Computed values

We ran DFT (r2SCAN) on Fe2 Ni3 Sr1 [P6/mmm] and found that its weighted surface energy of the Wulff shape is 1.60 J/m2, its fractional area of the dominant set of symmetry-equivalent faces on the Wulff polyhedron is 34 %, its flatness of the Wulff polyhedron is 1, its elongation of the Wulff shape is 1.17, its sphericity of the equilibrium crystal shape is 0.97 and its 5 nm particle formation energy is 0.199 eV per atom.